First-principles data

Ni6GaSn [P-6m2, #187], (0001) in-plane biaxial strain of +2.4%
functional: r2SCAN
remark: doubtful
density of states within about 0.2 eV of the Fermi level: 0.759 states/eV per atom

Li2AuSn [F-43m, #216], under an applied pressure of 6 GPa
functional: PBEsol
density of states within about 0.2 eV of the Fermi level: 0.232 states/eV per atom
mean Fermi velocity: 11.07 10⁵ m/s
Drude plasma energy (mean over directions): 7.046 eV
resistivity times mean free path, ρλ (mean over directions): 11.32 10⁻¹⁶ Ω m²

V2N [P-3m1]
functional: PBE
density of states within about 0.2 eV of the Fermi level: 0.579 states/eV per atom
mean Fermi velocity: 3.906 10⁵ m/s

L12 Cu3Au [Pm-3m]
functional: PBE
density of states within about 0.2 eV of the Fermi level: 0.271 states/eV per atom

SbNbBi2Br2 [P-6m2, #187], with the lattice vectors of SbNbBi2I2
functional: PBE+D3(BJ)
density of states within about 0.2 eV of the Fermi level: 0.732 states/eV per atom

Ta2Mo2TiC5 [I4/mmm]
functional: AM05
density of states within about 0.2 eV of the Fermi level: 0.408 states/eV per atom

beta-TiPt
functional: PBE
density of states within about 0.2 eV of the Fermi level: 1.407 states/eV per atom
mean Fermi velocity: 3.930 10⁵ m/s

NaPb [R-3m, #166]
functional: optB88-vdW
density of states within about 0.2 eV of the Fermi level: 0.627 states/eV per atom
mean Fermi velocity: 7.266 10⁵ m/s